{"compound": "am-SiO2 with a surface OH concentration of 4.1 per nm²", "system": "surface O atom (bonded to H and Si, and to Mo of the adsorbate; donating an H bond to O; 0.1 Å below the adsorbate-free surface's top heavy atom) beside intact adsorbed MoCl5, 0.69 nm⁻² coverage", "method": "r2SCAN ΔSCF on r2SCAN+rVV10 geometries", "remark": "its lab check passed, but had no case like this; one small patch, and a learned potential made the glass; the surface is metastable, as it has a lower form", "BE(O 1s) relative to E_vac of the surface prior to adsorption (single-line experimental calibration) [eV]": 538.78, "O 1s BE shift from the substrate signal [eV]": 0.57, "initial-state contribution to the substrate-referenced oxygen 1s binding-energy shift [eV]": 0.79, "core-hole screening contribution to the O 1s BE shift relative to the substrate signal [eV]": -0.22}